Ni2Co (space group P-3m1) | WC | D(E) averaged from about 0.2 eV below to about 0.2 eV above EF 1.162 states/eV per atom | mean Fermi velocity ⟨vF⟩ 3.150 10⁵ m/s | electron spin polarization in an energy window around EF -73.42 % | maximum local spin moment 1.760 Bohr magnetons
SbO2IF8 (space group P21/c), at 8 GPa | r²SCAN+D3(BJ) | largest F–ligand distance in the first coordination shell 1.867 Å
Ga2In2AsSb3 (space group R-3m), -1.5% uniaxial strain along [0001] | r²SCAN | average volume per atom 24.6 Å³ per atom
ZnPb4Se4Te (space group P3m1) | GFN1-xTB (tight binding) | bulk modulus K 72 GPa
Ba2NbIrO6 (space group Fm-3m) | LDA | bulk modulus K 208 GPa
NiY5Se4 (space group I4/m) | GGA-PBEsol | elastic constant C33 182.9 GPa | elastic constant C44 29.88 GPa | ν (Hill average) 0.274 | polycrystalline longitudinal sound velocity 4.789 km/s | polycrystalline transverse sound velocity 2.672 km/s | elastic-constant Debye temperature TD 312.4 K
SnAu2SrSe4 (space group I222) | LDA (remark: doubtful: it includes the strain energy of another functional's geometry) | E_f -0.57 eV/atom
AlBP2 (space group R3m) | r²SCAN+rVV10 | calculated band gap 0.88 eV